compound & case & functional & remark & result \\
\hline
bare Ir(111) & reacted SOCl2 (split into OS (on Ir) and 2 × Cl (on Ir)), coverage 0.98 per nm² & r²SCAN on r²SCAN+rVV10 geometries & other products may be lower & electron work function (EWF) with adsorbate 5.30 eV \\
hydroxylated m-ZrO$_2$(-111) surface with terminal OH, bridging OH and H$_2$O coverages of 2.3, 2.3 and 2.3 nm⁻² & surface O atom (bonded to 2 H and Zr; donating an H bond to O; level with the surface's top heavy atom; one of 3 alike) & PBEsol ΔSCF on r²SCAN+rVV10 geometries & its lab check passed, but had no case like this & O 1s photoelectron peak position on a vacuum-referenced binding-energy scale calibrated with one experimental line 537.82 eV; O 1s relative binding energy (substrate line set to zero) 3.16 eV \\